{"compound": "WGe₅C₆", "space_group": "C222", "system": "at p = 3 GPa", "method": "DFT-HSE06", "theoretical VBM–CBM gap [eV]": 0.00}